Computed values

| compound | case | theory | remark | result |
|---|---|---|---|---|
| 3C-SiC | B(Si) center, charge -1, no free-carrier scattering, 1e20 defects/cm³ | PBEsol (partly with r2SCAN force constants) + T-matrix and Boltzmann transport | the same calculation in r2SCAN missed its lab check on dopants that give free carriers; the defect's scattering is probably a little low | mode-averaged phonon-defect scattering rate at ν = 2 THz 0.030 ns⁻¹; mode-averaged phonon-defect scattering rate at ν = 3 THz 0.16 ns⁻¹; mode-averaged phonon-defect scattering rate at ν = 4 THz 0.53 ns⁻¹; mode-averaged phonon-defect scattering rate at ν = 6 THz 3.0 ns⁻¹; mode-averaged phonon-defect scattering rate at ν = 8 THz 16 ns⁻¹; mode-averaged phonon-defect scattering rate at ν = 12 THz 92 ns⁻¹ |
| amorphous Ga-Zn oxide (Ga:Zn = 2:1) | O atom (neighbours Ga at 1.83 Å (which has 4 O), Ga at 1.83 Å (4 O), Zn at 2.07 Å (4 O); 2.55 Å from the defect) at an O vacancy (charge +1; the missing O was bonded to 2 Ga and 2 Zn; nearest metals Ga at 2.2 Å, Ga at 2.3 Å, Zn at 2.4 Å, Zn at 2.6 Å and Ga at 3.5 Å) | HSE06 on r2SCAN geometries | a learned potential made the glass; this form is never the stable one in HSE06 | s-projected atomic spin population (PAW sphere) 0.004 electrons; p-projected spin density integrated over the atomic PAW sphere 0.034 electrons |
| Ru(0001), with a quarter layer of O in hcp hollows (2×2) | etch step *Ru + *OH + HBr(g) → *Ru-Br + H2O(g) (HBr turning OH into H2O; once the site has reacted with 1 HBr), 1.01 nm² cell | r2SCAN+rVV10 | the reference surface relaxed to a lower form | ΔZPE of adsorption before reaction 0.04 eV |
| pair of bare W(110) and, as its reference, amorphous SiO2 with 4.1 OH/nm² | initial uptake of (cyclopentadienyl)trimethoxohafnium after the inhibitor acetylacetone (enol) (100 Pa; a full layer wherever it stays), precursor at 10 Pa | transition-state theory on optB88-vdW//r2SCAN+rVV10 (no better than guessing on published processes) | r2SCAN+rVV10 missed its lab check on sticking probabilities; first steps on ideal surfaces, not a film's selectivity; one patch of a glass that a learned potential made; the slab has a lower form; this approach missed its lab check on selectivity; uptake on W(110) is rough | log10 of the uptake rate ratio of W(110) to SiO2 at 150 °C -19.1; log10 of the uptake rate ratio of W(110) to SiO2 at 250 °C -17.6; log10 of the uptake rate ratio of W(110) to SiO2 at 350 °C -16.5 |
| amorphous SiO2 with 4.1 OH per 100 Å² of surface | reaction O-[C3H9Si]* + HfCpCl3 → O-Hf(C5H5)Cl2* + [C3H9Si]Cl (HfCpCl3 = trichloro(cyclopentadienyl)hafnium) at a full inhibitor layer of (dimethylamino)trimethylsilane (bound by SiMe3(NMe2) + H* → SiC3H9* + C2H7N; 2.8 per nm²), 1.45 nm² cell, gas at 10 Pa | transition-state theory on r2SCAN+rVV10 | not checked against measurements; one patch of a glass that a learned potential made; the slab has a lower form; with estimated vibrations | Arrhenius activation energy of the reaction from the adsorbed state at 250 °C 1.92 eV; log10(ν / s⁻¹) of the reaction out of the adsorbed state at 250 °C 11.4; log k (base 10, k in s⁻¹) for the surface reaction from the adsorbed state at 250 °C -7.1; log10 of the back-reaction rate constant in s⁻¹ at 250 °C 0.3; lg of the reactive collision probability at the surface at 250 °C -20.5 |
| gaseous Ta(NtBu)(NEt2) | name: (tert-butylimido)(diethylamido)tantalum | ωB97X-D3(BJ) | - | q_Hirshfeld(Ta) 0.27 e; Hirshfeld charge on the NtBu ligand -0.26 e; Hirshfeld charge on the NEt2 ligand -0.02 e |
| amorphous Si3N4 with 4.3 NH2 and 4.3 NH per nm² | reaction [C7H5O2]* + HfCl4 → Cl* + [C7H5O2]HfCl3 at a full inhibitor layer of benzoic acid (bound by PhCOOH + NH2* → C7H5O2* + NH3; 4.3 per nm²), 1.16 nm² cell | r2SCAN+rVV10 | one patch of a glass that a learned potential made; the slab has a lower form | reacting Hf-O distance at the transition state 2.15 Å; reacting Cl-Si distance at the transition state 2.20 Å; reacting Hf-Cl distance at the transition state 2.55 Å; reacting O-Si distance at the transition state 2.14 Å |
| cyclo[CCCH2CH2CCHCH2CH2]* + O* → cyclo[CCCH2CH2CHCCH2CH]* + OH* on Ir(211) | - | harmonic transition-state theory on optB88-vdW//rev-vdW-DF2 | the same calculation in rev-vdW-DF2 missed its lab check on barriers; the barrier may be too low, as DFT didn't follow the whole path | log10(kf/s⁻¹) at 200 °C, per site at unit coverages -9.8; log10(kf/s⁻¹) at 300 °C, per site at unit coverages -5.8; log10(kf/s⁻¹) at 400 °C, per site at unit coverages -3.0; common logarithm of the rate constant of the back reaction in s⁻¹ per site, at 300 °C and unit coverages -5.4 |
| otherwise H-covered Si(001)-2×1 | band of the antisymmetric Si-H stretch of SiH3 bonded to Si (2 modes per cell) at the reacting site after the step Si2H6(g) → Si2H5* + H* (at the two atoms of one dimer (bare Si and bare Ge)), 2.4 nm² cell | rev-vdW-DF2 | not checked against measurements; the product may have lower forms | surface-normal component of the infrared intensity per cell 64 km/mol |
| clean (110) surface of molybdenum | bis(2,4-dimethylpentadienyl)ruthenium adsorbed, 1.12 nm² cell | transition-state theory on rev-vdW-DF2//r2SCAN+rVV10 | this method missed its lab check on desorption; the adsorbed molecule has a nearly broken bond | Arrhenius Ea for molecular desorption at 250 °C 4.46 eV; log10 of the rate constant for non-dissociative desorption in s⁻¹ at 150 °C -32.7; log10 of the rate constant for non-dissociative desorption in s⁻¹ at 250 °C -22.5; log10 of the rate constant for non-dissociative desorption in s⁻¹ at 350 °C -15.6; log10 of the rate constant for non-dissociative desorption in s⁻¹ at 450 °C -10.7 |
| Si-terminated fluorite NiSi2(111) roughened by 0.75 monolayer of its own atoms on random lattice sites | mean of 2 samples, cut with its top layer 0.78 Å above the next (Ni) layer, 151 Å² surface cell | LAK + Boltzmann transport | the same calculation in r2SCAN missed its lab check on pure metals | degree of diffuse electron scattering, 1 - p (0 when purely specular) 0.740; slope of film resistivity versus inverse thickness per surface, thick-film limit 23.20 μΩ cm nm |
| gaseous Zn(SMe)2⁺ | doublet, cation of: bis(methanethiolato)zinc | ωB97X-D3(BJ) | - | q_Hirshfeld(Zn) 0.56 e; least positive Hirshfeld charge on one methanethiolato ligand -0.03 e; most positive Hirshfeld charge on one methanethiolato ligand 0.47 e; Hirshfeld spin on Zn 0.02; lowest Hirshfeld spin population on one methanethiolato ligand 0.05; highest Hirshfeld spin population on one methanethiolato ligand 0.93 |
| pair of neutral N and Pd atoms in vacuum | lowest electronic state found, head-on collision, by centre-of-mass energy | scalar-relativistic MP2 | not checked against measurements | distance of closest approach at 1000 eV 0.431 Å; distance of closest approach at 3000 eV 0.2793 Å |
| OH-terminated m-HfO2(-111) (terminal OH: 2.3 nm⁻², bridging OH: 2.3 nm⁻²) | I atom (bonded to Hf of the surface; accepting an H bond from O) of reacted HfI4 (split into HfI3 (on Hf and O) and I (on Hf)), coverage 0.76 per nm² | HSE06 ΔSCF on r2SCAN+rVV10 geometries | its lab check passed, but had no case like this; other products may be lower | I 3d5/2 BE (vs. E_vac of the adsorbate-free surface, one-point calibration to experiment) 623.38 eV |
| thermal ALD of Rh on Rh(111) using CpRh(C2H4)2 followed by O2 | doses: 10 Pa for 2 s then 100 Pa for 10 s, with 5 s purges | a mean-field microkinetic model on r2SCAN+rVV10//rev-vdW-DF2 (worse than guessing on published processes) | this model missed its lab check; the model has no sink for the precursor's carbon, so any that stays limits growth; the slab's lower magnetic state isn't used; no growth of Rh, with solid C favoured; that may be false, as this functional puts deposition too far uphill | net growth per cycle (GPC) of Rh at 100 °C 0.00 atoms/nm² |
| oxygen interstitial (O_i) in low-density amorphous InGaZnO4, density 5.53 g/cc | at a site where it rests at charge 0 as a peroxide ion, with O bonded to Ga at 1.87 Å, Zn at 1.95 Å, and O bonded to Zn at 1.96 Å, Zn at 2.19 Å | HISS | a learned potential made the glass; not checked against measurements, and a related check on crystals missed; a single hole may be bound too weakly; one site in one model; includes a lasting rearrangement of the glass | transition level ε(0/-1) measured down from the CBM 1.68 eV; transition level ε(0/-1) measured from the VBM 1.88 eV |
| Cu–Cl bond in gas-phase CuCl | - | r2SCAN-D4//ωB97X-D3(BJ) | not checked against measurements | dissociation energy at 0 K 3.76 eV |
| a Ga dangling bond (backed by three N) with Ge in place of the Ga near the interface of Al2SiO5 on GaN(0001) | 0.8 Å into the GaN from interface 1, the Ga face, (0001), of GaN against Al2SiO5 | HISS | one site in one model; shallow levels aren't counted | q(EF = E_VBM), GaN 2 e; equilibrium charge state with EF at the conduction band edge of GaN 0.00 e |
| gaseous F3NO⁺ | doublet, in loosely held pieces, cation of: trifluoramine oxide | ωB97X-D3(BJ) | - | q_Hirshfeld(N) 0.44 e; q_Hirshfeld(O) 0.17 e; Hirshfeld q_min(F) 0.04 e; most positive F net atomic charge by Hirshfeld partitioning 0.17 e; Hirshfeld spin on N 0.00; Hirshfeld spin on O 0.00 |
| pristine tungsten (110) substrate | F atom (in F4Mo; bonded to Mo, and to W of the surface; one of 3 alike) of reacted MoF6 (split into F4Mo (on W) and 2 × F (on W)), coverage 0.88 per nm² | PBEsol ΔSCF on r2SCAN+rVV10 geometries | not checked against measurements; other products may be lower | F 1s BE shift (after adding the work function of the surface without adsorbates, reference: F attached to Mo in MoF6 vapor) -3.51 eV |
| hydroxylated m-ZrO2(-111) with 4.5 bridging OH/nm² | reaction [C2H5O]* + Ru(EtCp)2 → EtCp* + [C2H5O]Ru(EtCp) (Ru(EtCp)2 = bis(ethylcyclopentadienyl)ruthenium) at a full inhibitor layer of ethanol (bound by EtOH + OH* → C2H5O* + H2O; 4.5 per nm²), less one molecule per cell,, 1.33 nm² cell, gas at 10 Pa | transition-state theory on optB88-vdW//r2SCAN+rVV10 | not checked against measurements; a higher saddle may lie on the way; from a constrained structure, not a true saddle; the constraint may raise the top; the separated products may be too high; with estimated vibrations | log10(net TOF / s⁻¹) at 150 °C, without competing reactions -34.8; log10(net TOF / s⁻¹) at 250 °C, without competing reactions -28.5; log10(net TOF / s⁻¹) at 350 °C, without competing reactions -24.2 |
| an isolated pair of neutral Mn and Bi atoms | lowest electronic state found, classical scattering by the repulsive part of the potential, by centre-of-mass energy | scalar-relativistic PBE0 | not checked against measurements | momentum-transfer cross section at 100 eV 4.96 Å²; momentum-transfer cross section at 300 eV 3.08 Å²; momentum-transfer cross section at 1000 eV 1.68 Å²; momentum-transfer cross section at 3000 eV 0.915 Å² |
| gas-phase dissociative electron attachment e⁻ + SiMe2(OtBu) → SiMe(OtBu)⁻ + CH3 | - | r2SCAN-D4//ωB97X-D3(BJ) | not checked against measurements | thermochemical onset at 0 K 2.04 eV |
| gaseous SiH2Et2 | name: diethylsilane | ωB97M-V//ωB97X-D3(BJ) | not checked against measurements | vertical ionization potential 10.23 eV; IE_ad 9.28 eV |